Computed values

We ran HSE06 ΔSCF on r2SCAN geometries on the Lu–Ti complex (Lu_Hf–Ti_Hf) in monoclinic hafnium dioxide (P21/c) (charge -1, atom: O with 1 Ti at 1.83 Å, 1 Hf at 2.15 Å and 1 Lu at 2.21 Å, 1.8 Å from the defect) (remark: such values missed their lab check) and found that its O 1s XPS chemical shift vs. the equivalent site in the defect-free crystal is -0.18 eV and its O 1s BE shift referenced to the mean over O sites in the pristine host is -0.44 eV.
When an O atom (bonded to 2 Zn at 1.89 to 1.93 Å and 1 In at 2.01 Å; 6.0 Å from the defect's centre; 6.3 Å into the amorphous InGaZn4O7 from the interface) at N on O's site with added H (charge +5; spin moment 1 μB; 6.7 Å into the amorphous InGaZn4O7 from the interface) in a stack of a-Al2O3/a-InGaZn4O7 stack is calculated with PBEsol ΔSCF on HSE06 geometries (remark: atoms' shifts narrowly missed their lab check; one small model of the interface; the mean of any spin-split line; includes a wider rearrangement of the stack; an unsure alignment; atoms move off their sites), the defect-induced shift in the O 1s binding energy of the same atom is 0.38 eV.
We ran PBEsol ΔSCF on r2SCAN+rVV10 geometries on an O atom (bonded to N, and to Co of the surface) of intact adsorbed N2O on uncovered (0001) face of cobalt (adsorbate coverage of 1.19 per nm²) (remark: not checked against measurements; at best metastable, as a reacted form is lower) and found that its ΔBE(O 1s) vs. O bonded to N in N2O(g) (adsorbate-free surface work function Φ added) is -6.36 eV.
When an O atom (of a hydroxyl; neighbours Zn at 1.94 Å (which has 4 O), Zn at 2.08 Å (4 O), Zn at 2.26 Å (5 O); H at 0.996 Å; 1.0 Å from the defect) at interstitial H (charge -1; as a hydroxyl; nearest metals Zn at 2.3 Å, Zn at 2.3 Å, Zn at 2.5 Å, Zn at 2.6 Å and Zn at 2.8 Å) in amorphous indium gallium zinc oxide with an atomic ratio of In:Ga:Zn = 2:1:3 is calculated with r2SCAN ΔSCF (remark: a learned potential made the glass; metals trap two of the electrons, and in HSE06 such forms are almost never as stable as charge +1; includes a lasting rearrangement of the glass; without the cell's charged background, about 0.2 eV higher per unit of positive charge), the ΔBE(O 1s) relative to the O mean in the defect-free film is 0.76 eV.
We ran r2SCAN ΔSCF on an O atom (bonded to 3 Zr at 2.14 to 2.18 Å; 2.4 Å from the defect's centre; 3.9 Å into the amorphous ZrO2 from the electrode's outer plane) at an O vacancy (1.9 Å into the amorphous ZrO2 from the electrode's outer plane) in a stack of TiN(001)–amorphous ZrO2–TiN(001) junction with O added at an areal density of 5.2 nm⁻² (remark: atoms' shifts narrowly missed their lab check; one small model of the interface; a lower structure may be missing; the shift's zero is unsure by a few tenths of an eV) and found that its ΔBE(O 1s) vs. the defect-free a-ZrO2 average at 3–5.5 Å from the metal is 0.04 eV.
When Mg on Si's site next to O on C's site in 4H-SiC (P63mc) (4H polytype, charge 0, on the Si site with 4 C at 1.88 to 1.89 Å and the C site with 4 Si at 1.88 to 1.90 Å, atom: O with 3 Si at 1.91 to 1.92 Å and 1 Mg at 2.12 Å, part of the defect) is calculated with PBEsol ΔSCF on r2SCAN geometries (remark: such values missed their lab check), the ΔEB(O 1s) relative to O_C (q = +2) is -0.79 eV.
We ran HSE06 ΔSCF on r2SCAN geometries on an O atom (neighbours Ga at 1.82 Å (which has 4 O), Ga at 1.85 Å (4 O)) in amorphous indium gallium zinc oxide with an atomic ratio of In:Ga:Zn = 1:4:1 (quenched structure 6, no defects) (remark: not checked against measurements; a learned potential made the glass) and found that its ΔBE(O 1s) relative to the O mean in the defect-free film is -0.17 eV.
We ran r2SCAN ΔSCF on HSE06 geometries on an O atom (bonded to 1 Zn at 2.02 Å, 1 Ga at 2.13 Å and 2 In at 2.14 to 2.25 Å; 5.0 Å from the defect's centre; 2.4 Å into the amorphous InGa3Zn2O8 from the interface) at an O vacancy (charge 0; 2.0 Å into the amorphous HfO2 from the interface) in a stack of a-HfO2/a-InGa3Zn2O8 stack (remark: atoms' shifts narrowly missed their lab check; one small model of the interface; this charge may be bound only by the small cell) and found that its defect-induced shift in the O 1s binding energy of the same atom is -0.11 eV.
We ran LAK ΔSCF on r2SCAN geometries on an O atom (neighbours Zn at 1.91 Å (which has 4 O), Zn at 1.93 Å (4 O), In at 2.02 Å (5 O)) in amorphous In-Zn oxide (In:Zn = 1:5) (defect-free, quenched sample 6) (remark: not checked against measurements; a learned potential made the glass) and found that its ΔBE(O 1s) relative to the O mean in the defect-free film is -0.56 eV.
We ran r2SCAN ΔSCF on an O atom (neighbours Zn at 1.96 Å (which has 4 O), In at 2.28 Å (5 O), In at 2.30 Å (6 O), In at 2.31 Å (3 O); 3.04 Å from the defect) at an O vacancy with one H 3.0 Å away (charge -1; as H on metal; the missing O was bonded to 2 In and 1 Zn; the metals nearest to the vacant site are In at 1.4 Å, In at 2.4 Å, Zn at 2.6 Å, Ga at 3.1 Å and In at 3.7 Å) in a-InGaZnO4 at a low density of 4.75 g/cm³ (remark: not checked against measurements; a learned potential made the glass; metals trap two of the electrons, and in HSE06 such forms are almost never as stable as charge +1; without the cell's charged background, about 0.2 eV higher per unit of positive charge) and found that its ΔBE(O 1s) relative to the O mean in the defect-free film is -0.84 eV.
When an O atom (bonded to 3 Hf at 2.03 to 2.19 Å; 3.1 Å from the defect's centre; 3.4 Å into the amorphous HfO2 from the interface) at an O vacancy with added H (charge +3; 5.1 Å into the amorphous HfO2 from the interface) in a stack of a-HfO2/a-InGaZn4O7 stack is calculated with PBEsol ΔSCF on HSE06 geometries (remark: atoms' shifts narrowly missed their lab check; one small model of the interface; includes a wider rearrangement of the stack; atoms move off their sites; the passivant doesn't stay bonded at the defect; the defect has rebonded away from its first site), the defect-induced shift in the O 1s binding energy of the same atom is 0.83 eV, the contribution of initial-state effects to the oxygen 1s XPS shift compared with the same atom without the defect is 0.74 eV and the final-state (screening) contribution to the O 1s binding energy shift relative to the same atom in the defect-free structure is 0.09 eV.
When an O atom (of a hydroxyl; neighbours Ga at 1.85 Å (which has 4 O), In at 2.27 Å (6 O), In at 2.40 Å (6 O); H at 0.977 Å; 0.98 Å from the defect) at interstitial H (charge -1; as a hydroxyl; nearest metals Ga at 2.3 Å, In at 2.6 Å, In at 2.8 Å, Ga at 3.0 Å and In at 3.3 Å) in amorphous In-Ga oxide (In:Ga = 3:1) is calculated with HSE06 ΔSCF on r2SCAN geometries (remark: a learned potential made the glass; the structure isn't a minimum in HSE06; it may ionize in a larger cell; metals trap two of the electrons, and in HSE06 such forms are almost never as stable as charge +1; includes a lasting rearrangement of the glass; without the cell's charged background, about 0.2 eV higher per unit of positive charge), the ΔBE(O 1s) relative to the O mean in the defect-free film is 1.90 eV.
We ran PBEsol ΔSCF on r2SCAN+rVV10 geometries on an O atom (in C5H7CuO2; bonded to C and Cu; one of 2 alike) of the adsorbed product of the step Si-H* + Cu(acac)2 → Si-Cu(acac)* + Hacac on H-terminated Si(100)-(2×1) (one H per dimer atom) (adsorbate coverage of 0.85 per nm²) (remark: not checked against measurements; the product may have lower forms) and found that its O 1s chemical shift referenced to the oxygen atom bonded to 2 H in the free H2O molecule is -4.03 eV.
We ran PBEsol ΔSCF on r2SCAN+rVV10 geometries on an O atom (in C4H10GaO3; bonded to 2 O) of the adsorbed product of the step O-GaEt2* + O3 → O-GaEt(CH2CH2-OOOH)* (earlier: GaEt3 binds at O-H and loses Et as C2H6) on α-cristobalite SiO2(101) with 4.9 single silanols per nm² (coverage 0.61 per nm²) (remark: not checked against measurements; the product may have lower forms; less sure, as electrons probably drifted into a level that the hole pulls down) and found that its O 1s XPS binding-energy shift relative to O bonded to 2 O in O3 gas is -6.80 eV.
We ran LAK ΔSCF on r2SCAN geometries on an O atom (bonded to 2 Hf at 1.89 to 2.12 Å and 1 Ta at 2.22 Å; 3.1 Å from the defect's centre; 2.0 Å into the monoclinic HfO2(001) from the electrode's outer plane) at Cl on O's site (2.2 Å into the monoclinic HfO2(001) from the electrode's outer plane) in a stack of monoclinic HfO2(001) sandwiched between TaN(001) electrodes (remark: atoms' shifts narrowly missed their lab check; one small model of the interface; the stack has a lower, rebuilt form) and found that its defect-induced shift in the O 1s binding energy of the same atom is 0.56 eV.
We ran r2SCAN ΔSCF on HSE06 geometries on an O atom (bonded to 1 Si at 1.60 Å and 1 Ga at 1.82 Å with an angle of 126°; 2.5 Å from the defect's centre; 0.9 Å into the amorphous SiO2 from the interface at the Ga face (0001) of GaN) at a Ga dangling bond (backed by three N) with added OH (charge 0; 0.4 Å into the amorphous SiO2 from the interface at the Ga face (0001) of GaN) in a stack of SiO2/GaN structure with polar interfaces (remark: atoms' shifts narrowly missed their lab check; one small model of the interface) and found that its defect-induced shift in the O 1s binding energy of the same atom is -0.53 eV.
We ran LAK ΔSCF on r2SCAN geometries on an O atom (neighbours Ga at 1.85 Å (which has 5 O), In at 2.09 Å (4 O), In at 2.12 Å (6 O); 3.87 Å from the defect) at interstitial H (charge -1; as H on metal; nearest metals Ga at 1.6 Å, In at 2.0 Å, Zn at 3.0 Å, Ga at 3.1 Å and In at 3.5 Å) in amorphous In-Ga-Zn oxide (In:Ga:Zn = 2:3:1) (remark: not checked against measurements; a learned potential made the glass; usually not the lowest form at this charge; includes a lasting rearrangement of the glass; without the cell's charged background, about 0.2 eV higher per unit of positive charge) and found that its ΔBE(O 1s) relative to the O mean in the defect-free film is -0.70 eV.
We ran HSE06 ΔSCF on r2SCAN geometries on a random atom in amorphous In-Ga-Zn oxide (In:Ga:Zn = 1:2:1) (defect-free) (remark: not checked against measurements; a learned potential made the glass) and found that its O 1s XPS binding-energy shift from the element's mean in the defect-free film (64-site average) is 0.01 eV, its minimum ΔEB(O 1s) over 64 sites, referenced to the mean for O in the defect-free film is -0.86 eV, its O 1s binding energy minus its mean over O atoms in the defect-free film, highest of 64 sites is 0.96 eV, its O 1s binding energy shift scatter (1σ, 64 sites) is 0.44 eV, its O 1s XPS binding energy shift from the oxygen average of the defect-free film, mean of the 6 sites coordinated to 2 Ga and 1 Zn is 0.21 eV and its O 1s ⟨ΔEb⟩ over the 3 sites with bonds to 3 Ga (zero at the mean O binding energy of the film without defects) is 0.55 eV.
We ran PBEsol ΔSCF on r2SCAN+rVV10 geometries on an O atom (in C3H7O; bonded to C, and to 3 Ta of the surface) of reacted iPrOH (split into C3H7O (on Ta) and H (on Ta)) on bare θ-TaN(0001), ending in Ta (coverage 1.12 per nm²) (remark: not checked against measurements; the surface is metastable, as it has a lower form; other products may be lower) and found that its core-level O 1s binding-energy shift (relative to O bonded to H and C in gaseous iPrOH, after adding the adsorbate-free surface's work function) is -0.69 eV.
We ran LAK ΔSCF on r2SCAN geometries on an O atom (neighbours Ga at 1.86 Å (which has 3 O), Ga at 1.91 Å (5 O), Ga at 1.96 Å (5 O); 2.92 Å from the defect) at interstitial H (charge -1; as H on metal; nearest metals Ga at 1.5 Å, Ga at 2.5 Å, Ga at 2.8 Å, Ga at 2.9 Å and Ga at 2.9 Å) in amorphous oxide of Ga and Zn in the atomic ratio 5:1 (remark: not checked against measurements; a learned potential made the glass; usually not the lowest form at this charge; includes a lasting rearrangement of the glass; without the cell's charged background, about 0.2 eV higher per unit of positive charge) and found that its ΔBE(O 1s) relative to the O mean in the defect-free film is -0.56 eV.
When an O atom (bonded to 2 Si at 1.61 to 1.66 Å with an angle of 140°; 3.7 Å from the defect's centre; at the interface) at a Si dangling bond (backed by three Si, a centre of the Pb family) (charge -1; 1.2 Å into the Si from the interface) in a stack of SiO2 on Si(111) (model 2) is calculated with HSE06 ΔSCF (remark: atoms' shifts narrowly missed their lab check; one small model of the interface), the defect-induced shift in the O 1s binding energy of the same atom is -0.44 eV.
We ran r2SCAN ΔSCF on an O atom (neighbours Zn at 2.00 Å (which has 4 O), Zn at 2.03 Å (5 O), In at 2.13 Å (5 O), In at 2.19 Å (5 O)) in amorphous In-Zn oxide (In:Zn = 1:2) (defect-free, quenched sample 3) (remark: not checked against measurements; a learned potential made the glass) and found that its ΔBE(O 1s) relative to the O mean in the defect-free film is 0.09 eV.
We ran r2SCAN ΔSCF on HSE06 geometries on an O atom (bonded to 3 Si at 1.75 to 1.76 Å; 4.2 Å from the defect's centre; 3.1 Å into the amorphous SiO2 from the interface at the Si face (0001) of 4H-SiC) at an O vacancy (charge +1; spin moment 1 μB; 5.4 Å into the amorphous SiO2 from the interface at the C face (000-1) of 4H-SiC) in a stack of nitrided SiO2 film on the polar 4H-SiC surfaces (remark: atoms' shifts narrowly missed their lab check; one small model of the interface; the mean of any spin-split line; the carrier is trapped on other atoms nearby; not converged with the cell's size) and found that its O 1s binding energy shift relative to the average inside the defect-free amorphous SiO2 is 1.87 eV.
When an O atom (bonded to C, and to In of the surface; accepting an H bond from O) of intact adsorbed hexafluoroacetylacetone (enol) on bare (111) slab of bixbyite-phase In2O3 (adsorbate coverage of 0.56 per nm²) is calculated with PBEsol ΔSCF on r2SCAN+rVV10 geometries (remark: not checked against measurements), the O 1s CLBE shift referenced to the O bonded to C in the free Hhfac molecule is -2.16 eV.
When a Zr substitutional on Sc (Zr_Sc) in cubic scandium(III) oxide (charge +1, on the Sc site with 6 O at 2.08 to 2.16 Å, atom: O with 1 Zr at 2.08 Å and 3 Sc at 2.12 to 2.20 Å, 2.1 Å from the defect) is calculated with HSE06 ΔSCF on r2SCAN geometries (remark: such values missed their lab check), the O 1s XPS chemical shift relative to the defect-free host is 0.65 eV.
We ran PBEsol ΔSCF on r2SCAN+rVV10 geometries on an O atom (bonded to C, and to Si of the surface; accepting an H bond from O) of intact adsorbed MeCHO on a-Si2N2O carrying 1.7 NH2, 3.4 OH and 3.4 NH groups per square nanometre (adsorbate coverage of 0.85 per nm²) (remark: not checked against measurements; one small patch, and a learned potential made the glass; the surface is metastable, as it has a lower form; at best metastable, as a reacted form is lower) and found that its core-level O 1s binding-energy shift (relative to O bonded to C in gaseous MeCHO) is -1.51 eV.
We ran r2SCAN ΔSCF on a hydroxyl's O at interstitial H (charge -1; with two electrons trapped on metals) in amorphous In-Ga-Zn oxide (In:Ga:Zn = 4:2:3) (remark: a learned potential made the glass; without the cell's charged background, about 0.2 eV higher per unit of positive charge; most sites may ionize in a larger cell; some sites include a lasting rearrangement of the glass; most sites are probably less stable than at charge +1) and found that its O 1s XPS binding-energy shift from the element's mean in the defect-free film (24-site average) is 1.13 eV, its minimum ΔEB(O 1s) over 24 sites, referenced to the mean for O in the defect-free film is 0.53 eV, its O 1s binding energy minus its mean over O atoms in the defect-free film, highest of 24 sites is 2.08 eV and its O 1s XPS binding energy shift from the oxygen average of the defect-free film, mean of the 6 sites coordinated to 2 In and 1 Zn is 1.17 eV.
When an O atom (in C4H10AlO; bonded to C and Al, and to Zn of the surface) of the adsorbed product of the step AlMe2(OiPr) → AlMe(OiPr)* + Me* on pristine (10-10)-oriented slab of wurtzite-phase ZnO (adsorbate coverage of 0.75 per nm²) is calculated with r2SCAN ΔSCF on r2SCAN+rVV10 geometries (remark: not checked against measurements; the product may have lower forms), the O 1s core-electron binding energy shift (ΔCEBE) from O bonded to both C and Al in an isolated (CH3)2AlOCH(CH3)2 molecule is 0.06 eV, the initial-state part of the O 1s shift (relative to O bonded to C and Al in gaseous AlMe2(OiPr)) is 1.54 eV and the final-state (screening) part of the O 1s shift (relative to O bonded to C and Al in gaseous AlMe2(OiPr)) is -1.48 eV.
We ran r2SCAN ΔSCF on an O atom (bonded to 2 W at 2.19 to 2.20 Å and 2 Hf at 2.23 to 2.25 Å; 2.6 Å from the defect's centre; 1.6 Å into the orthorhombic Hf0.5Zr0.5O2 from the electrode's outer plane that the polarization points away from) at an O vacancy (1.4 Å outside the electrode's outer plane that the polarization points away from) in a stack of o-phase Hf0.5Zr0.5O2 with W(001) top and bottom electrodes and 6.0 added O per nm² (remark: atoms' shifts narrowly missed their lab check; one small model of the interface; the stack has a lower, rebuilt form; atoms move off their sites; the defect has rebonded away from its first site) and found that its defect-induced shift in the O 1s binding energy of the same atom is 0.72 eV.
When an O atom (of a hydroxyl; neighbours In at 2.26 Å (which has 5 O), In at 2.27 Å (6 O), In at 2.37 Å (6 O); H at 0.978 Å; 0.98 Å from the defect) at interstitial H (charge +1; as a hydroxyl; nearest metals In at 2.6 Å, In at 2.7 Å, In at 2.7 Å, In at 2.8 Å and In at 2.9 Å) in amorphous oxide of In and Zn in the atomic ratio 1:1 is calculated with r2SCAN ΔSCF (remark: a learned potential made the glass; without the cell's charged background, about 0.2 eV higher per unit of positive charge), the ΔBE(O 1s) relative to the O mean in the defect-free film is 1.98 eV.
When the O atom (of those within 4 Å) whose 1s level changes most at an O vacancy (charge +2) in amorphous In-Ga-Zn oxide (In:Ga:Zn = 3:1:2) is calculated with r2SCAN ΔSCF (remark: not checked against measurements; a learned potential made the glass; without the cell's charged background, about 0.2 eV higher per unit of positive charge; some sites aren't minima in HSE06; some sites include a lasting rearrangement of the glass), the O 1s XPS binding-energy shift from the element's mean in the defect-free film (29-site average) is 0.42 eV, the minimum ΔEB(O 1s) over 29 sites, referenced to the mean for O in the defect-free film is -0.47 eV, the O 1s binding energy minus its mean over O atoms in the defect-free film, highest of 29 sites is 1.21 eV, the O 1s BE shift vs. the defect-free film's O mean (average of the 6 sites with 2 In, 1 Ga, and 1 Zn nearest neighbors) is 0.56 eV and the O 1s XPS binding energy shift from the oxygen average of the defect-free film, mean of the 5 sites coordinated to 2 In and 2 Zn is 0.49 eV.
We ran LAK ΔSCF on r2SCAN geometries on the O atom (of those within 4 Å) whose 1s level changes most at an O vacancy (charge +2) in amorphous oxide of Ga and Zn in the atomic ratio 2:1 (remark: not checked against measurements; a learned potential made the glass; without the cell's charged background, about 0.2 eV higher per unit of positive charge; some sites include a lasting rearrangement of the glass) and found that its O 1s XPS binding-energy shift from the element's mean in the defect-free film (34-site average) is 0.42 eV, its minimum ΔEB(O 1s) over 34 sites, referenced to the mean for O in the defect-free film is -0.62 eV, its O 1s binding energy minus its mean over O atoms in the defect-free film, highest of 34 sites is 1.30 eV, its O 1s XPS binding energy shift from the oxygen average of the defect-free film, mean of the 14 sites coordinated to 2 Ga and 1 Zn is 0.32 eV, its O 1s XPS binding energy shift from the oxygen average of the defect-free film, mean of the 3 sites coordinated to 2 Ga and 2 Zn is 0.41 eV and its O 1s ⟨ΔEb⟩ over the 9 sites with bonds to 3 Ga (zero at the mean O binding energy of the film without defects) is 0.79 eV.